Simulation summary

compound; space group; case; functional; remark; result
a single Ti adatom on Pd(100); -; -; transition-state theory on r2SCAN+rVV10 with PBEsol's prefactor; "this method missed its lab check on barriers; the adatom is metastable, as it's lower once it enters or rearranges the surface; the slab's magnetism may be an artefact"; "jump rate per path along the easiest diffusion direction at 25 °C 7.3e-11 s⁻¹; jump rate per path along the easiest diffusion direction at 100 °C 2.7e-06 s⁻¹; jump rate per path along the easiest diffusion direction at 250 °C 0.43 s⁻¹; jump rate per path along the easiest diffusion direction at 400 °C 330 s⁻¹"
the reaction Si3H8* → SiH3SiH2* + SiH3* on Si-terminated tetragonal WSi2(112) precovered with 9.6 CO per nm²; -; 1.24 nm² cell; harmonic transition-state theory on RPBE//rev-vdW-DF2; "the layer has a lower arrangement that the search missed; the surface itself rearranges; counts from the reactant's rearranged layer; the search may have missed a lower arrangement of the layer; may include a further rebuilding of the surface; the layer is metastable; a lower path may have been missed; no saddle, and the path may rise further"; log₁₀ of the reaction probability per gas-surface collision at 300 °C, without blocking by the layer -32.3
amorphous GaZnO_x (Ga/Zn = 1/1); -; "O atom (bonded to 2 Ga and 1 Zn; 3.11 Å from the defect) at interstitial H (charge -1; as a hydroxyl; nearest metals Ga at 2.3 Å, Zn at 2.4 Å, Zn at 2.6 Å, Zn at 2.7 Å and Zn at 2.9 Å)"; r2SCAN meta-GGA; "such values missed their lab check; a learned potential made the glass; metals trap two of the electrons"; "¹⁷O C_Q 4.97 MHz; EFG asymmetry parameter η 0.14"
purple gold; Fm-3m, no. 225; -; RPBE on rescaled r2SCAN geometries; not checked against measurements; bulk ballistic conductance per unit area along [10-1] at 300 K 0.698 ×10¹⁵ S/m²